When the homogeneous gas-phase protolytic reaction between Ni(CH$_2$CHCH$_2$)$_2$ and HCl producing Ni(CH$_2$CHCH$_2$)Cl and CH$_3$CHCH$_2$ is calculated with PBE0-D3(BJ)//ωB97X-D3(BJ) (remark: the same calculation in ωB97M-V missed its lab check on activation energies), the activation enthalpy at 298 K (from separated reactants, singlet path) is 26.8 kJ/mol. We ran r²SCAN-D4//ωB97X-D3(BJ) on the gas-phase reaction CoCp(CO) + B(OH)(OSiH3)2 → CoH(OB(OSiH3)2)Cp(CO) (second reactant: a molecular model of boron's hydroxyl; surface modeled: silica) (remark: not checked against measurements) and found that its activation enthalpy at 298 K (from separated reactants, triplet path) is 93.5 kJ/mol. We ran ωB97M-V//ωB97X-D3(BJ) on the abstraction reaction TaBr$_5$ + CH$_3$ → TaBr$_4$ + CH$_3$Br in the gas phase (remark: this method missed its lab check on activation energies; strong spin-orbit coupling is left out) and found that its activation enthalpy at 298 K (from separated reactants, doublet path) is 25.7 kJ/mol. We ran ωB97M(2)//PBE0-D3(BJ) on the gas-phase reaction Rh(thd)3 + NH3 → Rh(NH2)(thd)2 + Hthd (thd: 2,2,6,6-tetramethyl-3,5-heptanedionato) (remark: not checked against measurements; the saddle lies below the separated products; a lower saddle may have been missed; the barrier from the reactants' complex may be much higher) and found that its activation enthalpy at 298 K (one step, from separated reactants) is 121.3 kJ/mol. We ran r²SCAN-D4//PBE0-D3(BJ) on the gas-phase reaction GaMe2Et → GaHMe2 + C2H4 (remark: the same calculation in ωB97M-V missed its lab check) and found that its activation enthalpy at 298 K (one step) is 130.8 kJ/mol. We ran PBE0-D3(BJ) on the gas-phase reaction Y(OMe)3 + H2O → Y(OH)(OMe)2 + MeOH (remark: not checked against measurements; the saddle lies below the separated products; the reactants first form a complex; the barrier from the reactants' complex may be much higher) and found that its activation enthalpy at 298 K (one step, from separated reactants) is -79.2 kJ/mol and its activation entropy at 298 K and 1 bar (one step, from separated reactants) is -161 J/(mol K). When the gas-phase abstraction Ru(cymene)(tmm) + OH → Ru(cyclo[C(CH(CH2)(CH3))CHCHC(CH3)CHCH])(tmm) + H2O (cymene: p-cymene, tmm: trimethylenemethane) is calculated with PW6B95-D3(BJ)//ωB97X-D3(BJ) (remark: the same calculation in ωB97M-V missed its lab check on activation energies), the activation enthalpy at 298 K (from separated reactants, doublet path) is -16.7 kJ/mol. We ran ωB97M-V//PBE0-D3(BJ) on the gas-phase reaction Zr(NEtMe)(OMe)3 → ZrH(OMe)3 + MeN=CHMe (remark: not checked against measurements; the saddle lies below the separated products) and found that its activation enthalpy at 298 K (one step) is 155.6 kJ/mol, its Gibbs energy of activation at 298 K and 1 bar (one step) is 158 kJ/mol, its Gibbs energy of activation at 500 K and 1 bar (one step) is 159 kJ/mol and its Gibbs energy of activation at 700 K and 1 bar (one step) is 160 kJ/mol. When the gas-phase reaction HfI4 + Si(NH2)4 → Hf(NH2)I3 + SiI(NH2)3 (second reactant: a molecular model of an amino group; surface modeled: silicon nitride) is calculated with PW6B95-D3(BJ)//ωB97X-D3(BJ) (remark: not checked against measurements; the saddle lies below the separated products; another of the model's groups binds in the highest saddle, which may lie too low), the activation enthalpy at 298 K (from separated reactants, singlet path) is -51.9 kJ/mol. When the gas-phase reaction SiH3(NiPr2) + H2O → SiH2(NiPr2)(OH) + H2 is calculated with ωB97M(2)//PBE0-D3(BJ) (remark: not checked against measurements; the barrier from the reactants' complex may be much higher), the activation enthalpy at 298 K (one step, from separated reactants) is 137.5 kJ/mol. When the gas-phase reaction Si(CH3)3(N(C(CH3)(NCH3))(CH3)) → CH3NC(CH3)NCH2 + SiH(CH3)3 is calculated with rev-vdW-DF2//PBE0-D3(BJ) (remark: the same calculation in ωB97M-V missed its lab check on main-group barriers), the activation enthalpy at 298 K (one step) is 279.9 kJ/mol. We ran PW6B95-D3(BJ)//ωB97X-D3(BJ) on the gas-phase abstraction Ir(EtCp)(cod) + CH3 → Ir(cyclo[CH2CH2CHCHCH2CHCHCH])(EtCp) + CH4 (cod: 1,5-cyclooctadiene) (remark: the same calculation in ωB97M-V missed its lab check on activation energies) and found that its activation enthalpy at 298 K (from separated reactants, doublet path) is 23.2 kJ/mol. When the gas-phase reaction Al(CH3CH(CH2)CH3)2I → Al(CH3CH(CH2)CH3)(CH3)I + CH3CHCH2 is calculated with RPBE//PBE0-D3(BJ) (remark: the same calculation in ωB97M-V missed its lab check on main-group barriers), the activation enthalpy at 298 K (one step) is 135.8 kJ/mol. We ran PW6B95-D3(BJ)//ωB97X-D3(BJ) on the gas-phase ligand exchange MoH2Cp2 + BCl3 → MoHCp2Cl + BHCl2 (remark: not checked against measurements) and found that its activation enthalpy at 298 K (from separated reactants, singlet path) is 28.2 kJ/mol. When the gas-phase reaction AlH2(dmap) → AlH(CH3N(CH2)CH2CH(CH3)O) + H2 (dmap: 1-dimethylamino-2-propoxide) is calculated with rev-vdW-DF2//PBE0-D3(BJ) (remark: the same calculation in ωB97M-V missed its lab check on main-group barriers), the activation enthalpy at 298 K (one step) is 200.0 kJ/mol. When the oxidative addition IrCl(CO)$_3$(g) + H$_2$(g) → IrH$_2$Cl(CO)$_3$(g) is calculated with PBE0-D3(BJ)//ωB97X-D3(BJ) (remark: the same calculation in ωB97M-V missed its lab check on activation energies), the activation enthalpy at 298 K (from separated reactants, singlet path) is 41.6 kJ/mol. When the gas-phase reaction Al(CH3CH(CH3)O)Cl2 → AlHCl2 + CH3C(CH3)O is calculated with RPBE//PBE0-D3(BJ) (remark: the same calculation in ωB97M-V missed its lab check on main-group barriers; the saddle lies below the separated products), the activation enthalpy at 298 K (one step) is 102.4 kJ/mol. When the gas-phase reaction AsH2(NEtMe) → AsH + HNEtMe is calculated with ωB97M(2)//PBE0-D3(BJ) (remark: not checked against measurements; the products need a change of spin), the activation enthalpy at 298 K (one step) is 174.1 kJ/mol. We ran CCSD(T)//PBE0-D3(BJ) on the gas-phase reaction NiI2 + H2 → NiHI + HI (remark: not checked against measurements; the saddle lies below the separated products; the program warned about an electronic state; a large T1 diagnostic; oxidative addition wasn't searched) and found that its activation enthalpy at 298 K (one step, from separated reactants) is 113.4 kJ/mol. When HfI$_4$ + SiH$_3$N(CH$_3$)$_2$ → Hf(N(CH$_3$)$_2$)I3 + SiH$_3$I (ligand exchange, gas phase) is calculated with PBE0-D3(BJ)//ωB97X-D3(BJ) (remark: not checked against measurements), the activation enthalpy at 298 K (from separated reactants, singlet path) is 26.6 kJ/mol. We ran ωB97M(2)//PBE0-D3(BJ) on the gas-phase reaction Zn(NHMe)2 → ZnH(NHMe) + HN=CH2 (remark: not checked against measurements) and found that its activation enthalpy at 298 K (one step) is 181.5 kJ/mol. When the gas-phase reaction PH2Ph → PH + C6H6 is calculated with ωB97M-V//PBE0-D3(BJ) (remark: not checked against measurements; spin-contaminated; a structure keeps a stray imaginary mode; the products need a change of spin), the activation enthalpy at 298 K (one step) is 254.8 kJ/mol, the Gibbs energy of activation at 298 K and 1 bar (one step) is 256 kJ/mol, the Gibbs energy of activation at 500 K and 1 bar (one step) is 257 kJ/mol and the Gibbs energy of activation at 700 K and 1 bar (one step) is 257 kJ/mol. When the gas-phase reaction Si(CH3)3(N(CH3)2) + Si(NH2)4 → Si(CH3)3(NHSi(NH2)3) + HN(CH3)2 (second reactant: a molecular model of an amino group; surface modeled: silicon nitride) is calculated with r²SCAN-D4//ωB97X-D3(BJ) (remark: not checked against measurements), the activation enthalpy at 298 K (from separated reactants, singlet path) is 118.2 kJ/mol. We ran ωB97M-V//PBE0-D3(BJ) on the gas-phase reaction W(NEtMe)6 → WH(NEtMe)5 + MeN=CHMe (remark: not checked against measurements) and found that its activation enthalpy at 298 K (one step) is 258.4 kJ/mol, its Gibbs energy of activation at 298 K and 1 bar (one step) is 262 kJ/mol, its Gibbs energy of activation at 500 K and 1 bar (one step) is 263 kJ/mol and its Gibbs energy of activation at 700 K and 1 bar (one step) is 265 kJ/mol. We ran r²SCAN-D4//PBE0-D3(BJ) on the gas-phase reaction Mg(nPr)2 → MgH(nPr) + propene (remark: not checked against measurements) and found that its activation enthalpy at 298 K (one step) is 107.5 kJ/mol. When the gas-phase reaction SiH3CH2CHCH2 → CH3CHCH2 + SiH2 is calculated with optB88-vdW//PBE0-D3(BJ) (remark: the same calculation in ωB97M-V missed its lab check on main-group barriers), the activation enthalpy at 298 K (one step) is 248.7 kJ/mol. When the gas-phase reaction B(OtBu)3 → B(OH)(OtBu)2 + Me2C=CH2 is calculated with ωB97M-V//PBE0-D3(BJ) (remark: not checked against measurements), the activation enthalpy at 298 K (one step) is 240.1 kJ/mol, the Gibbs energy of activation at 298 K and 1 bar (one step) is 231 kJ/mol, the Gibbs energy of activation at 500 K and 1 bar (one step) is 225 kJ/mol and the Gibbs energy of activation at 700 K and 1 bar (one step) is 220 kJ/mol. We ran r²SCAN-D4//PBE0-D3(BJ) on the gas-phase reaction AlH3(NMe3) → AlH(NMe3) + H2 (remark: not checked against measurements) and found that its activation enthalpy at 298 K (one step) is 250.6 kJ/mol. We ran CCSD(T)//PBE0-D3(BJ) on the gas-phase reaction Co(MeCp)(chd) + H2 → CoH(chd) + MeCpH (chd: 1,3-cyclohexadiene) (remark: not checked against measurements; the saddle lies below the separated products; a large T1 diagnostic; the products need a change of spin; oxidative addition wasn't searched) and found that its activation enthalpy at 298 K (one step, from separated reactants) is 202.9 kJ/mol. We ran r²SCAN-D4//ωB97X-D3(BJ) on the homogeneous gas-phase protolytic reaction between TiF$_4$ and HI producing TiF$_3$I and HF (remark: the same calculation in ωB97M-V missed its lab check on activation energies) and found that its activation enthalpy at 298 K (from separated reactants, singlet path) is 48.5 kJ/mol. When the gas-phase reaction ZnH(nPr) → ZnH2 + propene is calculated with ωB97M(2)//PBE0-D3(BJ) (remark: not checked against measurements), the activation enthalpy at 298 K (one step) is 176.4 kJ/mol. When the gas-phase reaction RhCp(C2H4)2 + H2 → RhH(C2H4)2 + CpH is calculated with ωB97M-V//PBE0-D3(BJ) (remark: not checked against measurements; oxidative addition wasn't searched), the activation enthalpy at 298 K (one step, from separated reactants) is 170.6 kJ/mol, the Gibbs energy of activation at 298 K and 1 bar (one step, from separated reactants) is 206 kJ/mol, the Gibbs energy of activation at 500 K and 1 bar (one step, from separated reactants) is 232 kJ/mol and the Gibbs energy of activation at 700 K and 1 bar (one step, from separated reactants) is 258 kJ/mol.